First-principles data

formula & symmetry & system & functional & remark & result \\
\hline
body-centered cubic W & - & Mn_W defect, site fraction 1/32 & PBEsol & - & N(E) within ~0.4 eV of EF 0.516 states/eV per atom; spin polarization ratio near the Fermi energy 10.12 %; cell spin magnetic moment 1.978 μB; max. atomic spin moment ms 1.896 μB \\
InVC2 & P3m1 & N substituting for C (next to 1 V), 25% N & PBE & - & N(E) within ~0.4 eV of EF 0.473 states/eV per atom; spin polarization ratio near the Fermi energy 39.09 %; cell spin magnetic moment 1.03 μB; max. atomic spin moment ms 0.664 μB \\
C15 HfW2 & Fd-3m & neutral W vacancy, 24-atom cell & PBEsol & - & N(E) within ~0.4 eV of EF 0.684 states/eV per atom \\
MoPI & P63mc & Se substituting for I, 25% Se & r2SCAN & - & N(E) within ~0.4 eV of EF 0.307 states/eV per atom \\
Ti₃V₂Si₃ & No. 193 & Mo_V defect, site fraction 1/8 & LDA & - & N(E) within ~0.4 eV of EF 0.686 states/eV per atom \\
RhAl2 & Fm-3m & Ni substituting for Al, 1 in 16 & AM05 & doubtful & N(E) within ~0.4 eV of EF 0.492 states/eV per atom \\
3R-NbS₂ & - & Cl_S defect (site 1 of 2), with 4.17% chlorine & PBE+D3(BJ) & doubtful & N(E) within ~0.4 eV of EF 0.631 states/eV per atom \\
La4Mg3Zn & Im-3m & - & PBEsol & - & N(E) within ~0.4 eV of EF 0.964 states/eV per atom \\
hcp Cu & No. 194 & - & LDA & - & N(E) within ~0.4 eV of EF 0.310 states/eV per atom \\
AgPtCu & P3m1 & - & PBE & - & N(E) within ~0.4 eV of EF 0.400 states/eV per atom \\
LiBi & P4/mmm & - & PBE & - & N(E) within ~0.4 eV of EF 0.316 states/eV per atom \\
ZrTiSnSe₆ & - & I_Se defect (next to 2 Sn and 1 Ti) in a sheet, with 5.56% iodine & PBEsol & - & N(E) within ~0.4 eV of EF 0.227 states/eV per atom \\